Simulation summary

[PBEsol ΔSCF on r2SCAN+rVV10 geometries] hydroxylated (0001) slab of hexagonal La2O3 (OH coverage: 10.0 nm⁻²), N atom (in C6H18HfN3; bonded to 2 C and Hf; accepting an H bond from O; one of 3 alike) of the adsorbed product of the step O-H* + Hf(NMe2)4 → O-Hf(NMe2)3* + HNMe2, adsorbate coverage of 0.83 per nm² (remark: not checked against measurements; one of several forms of this termination; the surface is metastable, as it has a lower form; the product may have lower forms; a little less sure, as it converged slowly): core-level shift (CLS) of N 1s referenced to the N atom with 2 C and one Hf as nearest neighbors in an isolated Hf(NMe2)4 molecule = -2.02 eV